| compound | space group | method | result |
|---|---|---|---|
| NiGeTe | P21/c | r²SCAN | resistivity times mean free path along worst axis 49.2 ×10⁻¹⁶ Ω m² |
| Al8Sr | I4/mmm | r²SCAN | resistivity times mean free path along worst axis 11.9 ×10⁻¹⁶ Ω m² |
| Fe5Si | P-3m1 | r²SCAN | resistivity times mean free path along worst axis 14.5 ×10⁻¹⁶ Ω m²; spin polarisation of current 71 % |
| AgAu4Zn2Si | R-3m | r²SCAN | resistivity times mean free path along worst axis 12.5 ×10⁻¹⁶ Ω m² |
| Y5Sb4S | Immm | r2SCAN+rVV10 | resistivity times mean free path along worst axis 46.8 ×10⁻¹⁶ Ω m² |
| InNi2Y2 | P4/mbm | r²SCAN | resistivity times mean free path along worst axis 17.8 ×10⁻¹⁶ Ω m² |
| ScGe | Cmcm | r²SCAN | resistivity times mean free path along worst axis 27.2 ×10⁻¹⁶ Ω m² |
| Fe2HfP2 | I4/mmm | r²SCAN | resistivity times mean free path along worst axis 15.8 ×10⁻¹⁶ Ω m² |